Simulation summary

Q: What does GGA-PBE give for the (11-20) surface of rhombohedral Bi (R-3m) (11.5 Å film) (remark: doubtful)?
A: The density of states within about 0.2 eV of the Fermi level is 0.130 states/eV per atom.

Task: estimate the LDA result for a (1 1 0)-oriented surface of TiCoNiAl (P4mm) (film thickness 8.3 Å).
Answer: density of states within about 0.2 eV of the Fermi level 0.742 states/eV per atom